Task: estimate the r2SCAN-L result for C1 Ce1 P1 Ru2 in Cmcm, no. 63.
Answer: density of states within about 0.4 eV of the Fermi level 1.558 states/eV per atom

Task: estimate the optPBE-vdW result for $\mathrm{S_{V}}^{0}$ in S8 Ta1 V2 W1 in P$\bar{6}$m2, no. 187 (36-atom host supercell).
Answer: density of states within about 0.4 eV of the Fermi level 0.405 states/eV per atom, spin polarisation near the Fermi level -5.66 %, net spin moment of the cell 4.32 μB and largest spin moment on one atom 0.863 μB

Task: estimate the r²SCAN result for Al2 C1 Mn2 Y1 in P4/mmm, no. 123.
Answer: density of states within about 0.4 eV of the Fermi level 0.422 states/eV per atom, spin polarisation near the Fermi level -13.61 % and largest spin moment on one atom 1.507 μB

Q: What does GGA-PBEsol give for $\mathrm{Au_{Pt}}$ (site 1 of 3) in Al9 Cu1 Ni2 Pt3 in P3m1, no. 156 (1-in-9 replacement)?
A: The density of states within about 0.4 eV of the Fermi level is 0.202 states/eV per atom.

Q: What does HSE give for $\mathrm{Cd_{In}}$ in In1 Mg2 Ru1 in P6$_{3}$/mmc, no. 194 (1-in-8 replacement)?
A: The density of states within about 0.4 eV of the Fermi level is 0.401 states/eV per atom.

Task: estimate the r²SCAN result for $\mathrm{Va_{Pd}}^{0}$ in Ag1 Pd2 W1 in P4/mmm, no. 123 (32-atom host supercell).
Answer: density of states within about 0.4 eV of the Fermi level 0.532 states/eV per atom

Task: estimate the optB88-vdW result for Pb substituting for Sn (6-fold site) in Ir2PdSn4 in R-3m (1 in 16).
Answer: density of states within about 0.4 eV of the Fermi level 0.440 states/eV per atom

Task: estimate the BEEF-vdW result for FeCo2Ga in Fm-3m.
Answer: density of states within about 0.4 eV of the Fermi level 0.424 states/eV per atom, spin polarisation near the Fermi level -1.15 % and largest spin moment on one atom 2.756 μB

Task: estimate the r²SCAN result for BaMgAgGa in R3m.
Answer: density of states within about 0.4 eV of the Fermi level 0.584 states/eV per atom

Task: estimate the HSE result for Y2IrNi3As4 in P-4m2.
Answer: density of states within about 0.4 eV of the Fermi level 0.331 states/eV per atom

Task: estimate the GGA-PBEsol result for Co1 Ge1 Pr1 in P4/nmm, no. 129.
Answer: density of states within about 0.4 eV of the Fermi level 2.581 states/eV per atom, spin polarisation near the Fermi level 72.89 % and largest spin moment on one atom 1.957 μB

Q: What does optB88-vdW give for $\mathrm{P_{S}}$ (next to 2 Cu and 2 Fe) in Cu1 Fe2 S3 in Pnma, no. 62 (1-in-12 replacement) (remark: doubtful: the run may have ended in a false, metastable or unconverged electronic or spin state)?
A: The density of states within about 0.4 eV of the Fermi level is 0.709 states/eV per atom.

Task: estimate the r²SCAN result for $\mathrm{Mg_{Mn}}$ in Mn2 Nb1 V1 in P4/mmm, no. 123 (Mg doping level: 12.5%).
Answer: density of states within about 0.4 eV of the Fermi level 0.546 states/eV per atom

Q: What does HISS give for $\mathrm{Ti_{Mg}}^{0}$ in Mg2 Sn1 Ti1 in P4/mmm, no. 123 (32-atom host supercell)?
A: The density of states within about 0.4 eV of the Fermi level is 0.386 states/eV per atom.

Q: What does r2SCAN+rVV10 give for $\mathrm{Co_{Cr}}^{0}$ in Co3 Cr1 in P4/mmm, no. 123 (32-atom host supercell) (remark: doubtful)?
A: The density of states within about 0.4 eV of the Fermi level is 0.844 states/eV per atom, the spin polarisation near the Fermi level is -31.35 %, the net spin moment of the cell is 45.7 μB and the largest spin moment on one atom is 2.499 μB.

Task: estimate the LDA result for Ba1 O32 Pb1 Ta15 in R3, no. 146.
Answer: density of states within about 0.4 eV of the Fermi level 0.163 states/eV per atom